DFT results

Si(110) surface with all other surface sites capped by H, reaction Ga(CH3)3(g) → Ga(CH3)2* + CH3* (dissociative adsorption) at two bonded surface atoms (bare Si and bare Si), 1.25 nm² cell; r²SCAN+rVV10 (remark: the saddle may be that of another motion); ZPE contribution to the surface reaction barrier Ea, referenced to the adsorbed reactant: -0.02 eV; ZPE contribution to the saddle-point energy relative to the separated reactants: -0.01 eV